| Formula | Theory | Remark | Result |
|---|---|---|---|
| interface between Pt(111) and LaOBr(001) | r2SCAN+rVV10 with HSE06 band edges | - | n-type Schottky barrier height 2.22 eV |
| tetragonal BaTe<sub>3</sub>(001)/cubic ZnS(100) interface | r2SCAN+rVV10 | - | interfacial work of separation 1.13 J m⁻²; minimum atom–atom distance between film and substrate 2.62 Å; interface dipole Δ -1.23 eV |
| tetragonal AlGaAs<sub>2</sub>(112) [zincblende (110)] covered by tetragonal AgInS<sub>2</sub>(110), coincidence cell 2 | r2SCAN+rVV10 with dielectric-dependent hybrid r2SCAN band edges | not checked against measurements | E<sub>v</sub>(film) - E<sub>v</sub>(substrate) -0.79 eV; E<sub>c</sub>(film) - E<sub>c</sub>(substrate) -0.89 eV |
| ZrC(100)/1L ZrS<sub>2</sub> junction | r2SCAN+rVV10 | - | unrelaxed work of separation W<sub>sep</sub> 1.057 J m⁻²; interface distance d 2.819 Å; contact work function 3.905 eV; change in vacuum level upon adsorption of the 2D material 1.291 eV |